Calculated properties

- HfCpCl3 adsorbed on Si-terminated HfSi(210) (axes b < c < a): detailed balance with unit sticking on rev-vdW-DF2 (remark: this method missed its lab check on binding energies) log10 of the desorption rate constant in s⁻¹ (200 °C) -5.5, log10 of the desorption rate constant in s⁻¹ (300 °C) -1.2, log10 of the desorption rate constant in s⁻¹ (400 °C) 1.7
- freestanding Hf₀.₅Zr₀.₅O₂ membrane with (011) faces and 4 cation layers, derived from the polar oIII polymorph (Pca2_1), P ∥ c, alternating Hf/Zr planes, 3 H₂O(ads) per face and 1 H⁺ moved (P+ face → P− face) per 37 Å²: r²SCAN on r²SCAN+rVV10 geometries (remark: not checked against measurements; some molecules are loosely bound and turn easily; sensitive to the arrangement of H) vacuum level at the polarization's positive face minus that at its negative face 0.26 eV
- amorphous GeS2, reaction Ge-S + H2 → Ge-H + H-S of one molecule with one Ge-S bond, at one 2.26 Å bond picked as typical, with the attacked Ge bonded to 4 S, and the leaving S to 2 Ge at an angle of 82° to the bond: r²SCAN+rVV10 (remark: a learned potential made the glass) zero-point correction to the energy of the molecule beside the bond before it reacts (relative to the free gas and the empty glass) 0.08 eV, zero-point correction to the transition-state energy (relative to the free gas and the empty glass) 0.08 eV, zero-point correction to the reaction energy (from the free gas and the empty glass) 0.16 eV
- the aqueous cleavage of the Ge-Si bond of GeH3-SiH3 (a cluster model of SiGe) by water (helped by NH3), 3 further explicit waters, etchant at 1 mol/L, direct path with no adduct: r²SCAN-D4/SMD//B3LYP-D4 (remark: this method missed its lab check; no saddle was found, so a constrained structure stands in for it) Gibbs energy of the first transition state relative to the separated reactants (Ge-O forms, Ge-Si breaks and H transfer, 25 °C) 151.3 kJ/mol
- amorphous oxide of In and Ga in the atomic ratio 1:1, Ga atom (bonded to 6 O; 3.34 Å from the defect) at interstitial H (charge +1; as a hydroxyl; nearest metals Ga at 2.5 Å, In at 2.6 Å, In at 2.9 Å, Ga at 3.1 Å and Ga at 3.2 Å): r2SCAN meta-GGA (remark: such values missed their lab check; a learned potential made the glass) quadrupole coupling C_Q of ⁷¹Ga -25.5 MHz, field-gradient asymmetry η 0.48
- corundum-type Ga₂O₃, Er-for-Ga substitution, under the most favourable growth conditions for the dopant, Δμ_Er = -5.07 eV and Δμ_Ga = -0.17 eV relative to the elemental phases: r²SCAN with HSE06 band edges (remark: the guest's 4f shell is frozen; not checked against measurements) formation energy with Fermi level at valence band top (charge 0) 1.80 eV, formation energy with Fermi level in mid gap 1.80 eV
- cleavage of the Si–O bond of Si(CH₃)₂(OH)–OSiH₃, a molecular model of a low-κ organosilicate dielectric, by HF together with HCl in water, 3 additional explicit water molecules, 1 M preassociated etchant, associative pathway: LC-ωPBE-D3(BJ)/SMD//B3LYP-D4 (remark: this method missed its lab check) Gibbs energy barrier at 25 °C (largest rise from the reactants or any minimum reached first) 65.0 kJ/mol, log10 of the Eyring rate per bond in s⁻¹ (25 °C, 1 mol/L of preassociated etchant) 1.4
- Al-substituted polar orthorhombic ZrO₂ with Al on 12.5% of cation sites and 3.12% of the O sites vacant to compensate it, (111) layer under equibiaxial strain of +2%, one Zr₂₈Al₄O₆₂ special quasi-random cell, domain-wall-free polarization reversal through the tetragonal phase: HSE06 on r²SCAN+rVV10 geometries (remark: not checked against measurements; the polar phase is strongly distorted; the tetragonal structure is distorted; the reversed state isn't stable) barrier to reach the tetragonal phase 7.5 meV per formula unit
- MoCp(CO)2(NO) adsorbed on Mo(110) precovered with 6.8 O per nm², supercell area of 1.75 nm²: optB88-vdW//rev-vdW-DF2 (remark: the same calculation in rev-vdW-DF2 missed its lab check on clean surfaces; an adsorbed state may be short-lived) adsorption energy (negative if bound) -5.19 eV
- clean (111) surface of iridium, band of the C-C stretch of CH bonded to two C and Ru (the lower in wavenumber of 2 such; one mode per cell) at the reacting site after the step RuCp2 → Ru(C5H5)* + C5H5*, 1.0 nm² surface cell: r²SCAN+rVV10 (remark: such values missed their lab check in r2SCAN+rVV10; the product may have lower forms) harmonic wavenumber 1128 cm-1, harmonic wavenumber with D in place of H 1071 cm-1
- amorphous InGaZnO_x (In/Ga/Zn molar ratio 1/4/1), Ga atom (neighbours O at 1.83, 1.89 and 1.91 Å; H at 1.55 Å; nearest metal Zn at 3.12 Å; 1.55 Å from the defect) at an O vacancy with one H 2.5 Å away (charge +1; as H on metal; the missing O was bonded to 3 Ga; the metals nearest to the vacant site are Ga at 1.8 Å, Ga at 2.2 Å, Ga at 2.3 Å, Zn at 2.8 Å and Ga at 3.1 Å): HSE06 ΔSCF on r²SCAN geometries (remark: not checked against measurements; a learned potential made the glass; without the cell's charged background, about 0.2 eV higher per unit of positive charge) core-level Ga 2p binding-energy shift (relative to its element's mean in the defect-free film) -0.29 eV
- 2% biaxially compressed free-standing ML 2H-MoS₂ containing one Ti_Mo defect: rev-vdW-DF2 (remark: such values missed their lab check) transition level above valence band (+1/0) -0.21 eV, transition level below conduction band (+1/0) 2.02 eV, transition level relative to the vacuum level (+1/0) -6.27 eV, transition level above valence band (0/-1) 0.63 eV, transition level below conduction band (0/-1) 1.18 eV, transition level relative to the vacuum level (0/-1) -5.43 eV
- reaction Cu(hfac)2(g) + 2 Al(CH3CH(CH2)CH3)3(g) → CuAl2(s) + 4/7 Hhfac(g) + 6/7 CF2CCHCCF(g) + 6 CH3C(CH2)CH3(g) + 20/7 CO(g) + 6 HF(g), Hhfac: hexafluoroacetylacetone (enol), hfac: hexafluoroacetylacetonate: ωB97M-V with measured sublimation enthalpies and rev-vdW-DF2's formation energy of the solid (remark: this method missed its lab check) reaction enthalpy at 298 K 6.65 eV
- chlorine at a Σ7 (0001) twist boundary in hexagonal close-packed ruthenium, solute coverage of 0.75 nm⁻²: RPBE (remark: the same calculation in r2SCAN missed its lab check) segregation energy from its most stable site in bulk Ru (negative if bound) (most stable site) -1.17 eV
- (111) face of bare rhodium, ordered monolayer of C6H6O (R-OH → RO* + ½ H2, R = phenyl), coverage 4.02 molecules nm⁻², 2 per surface cell: BEEF-vdW on rev-vdW-DF2 geometries (remark: this kind of calculation missed its lab check; such changes were mostly too negative; a ring has leant over, and binds through its carbons) change in work function on coating -0.69 eV
- clean (0001) surface of cobalt, intact adsorbed Si2H6, coverage 1.19 × 10¹⁴ cm⁻²: r²SCAN on r²SCAN+rVV10 geometries (remark: partly dissociated, with a bond stretched by over 18%; at best metastable, as a reacted form is lower) work function with the adsorbate 4.37 eV